| Crystal | Symmetry | Case | Functional | Remark | Result |
|---|---|---|---|---|---|
| Co3PtNi2 | C2/m | (110) surface, 9.7 Å film | PBEsol | - | magnetic moment 1.18 μ_B/atom |
| stannite-type SnHgCu2Se4 | - | Mn_{Cu}, 1 in every 8 substituted | r2SCAN | doubtful: the moment doesn't fit the electron count, so bands are partly filled on this k-mesh | calculated HOMO-LUMO gap 0.000 eV |
| Fe2ScLaO6 | No. 146 | Va_{La}⁰, 40-atom simulation cell, with respect to the elemental phases | r²SCAN+rVV10 | - | formation enthalpy 9.82 eV |
| Sn2Mg2Sr | No. 129 | Sn_{Mg}⁰ (5-fold site), 30 atoms/cell | r2SCAN | - | N(E) within ~0.4 eV of E_F 0.214 states/eV per atom |
| chalcopyrite CuAlS2 | I-42d | Pt substituting for Al, 1 in 8 | r²SCAN+D3(BJ)-ATM | - | ΔE_sub 3.84 eV |
| PdO2F2 | P-1 | neutral F vacancy (site 2 of 2), 30-atom cell | rMS-RPBEl | - | net spin magnetic moment per cell 1.001 Bohr magnetons; largest atomic spin magnetic moment 0.161 Bohr magnetons |
| polonium dioxide | No. 225 | - | rSCAN | - | calculated band gap 1.94 eV |
| Hg2CdS3 | No. 9 | (010) facet, film 12.4 angstroms in thickness | HISS+SOC | - | ionization potential 6.48 eV |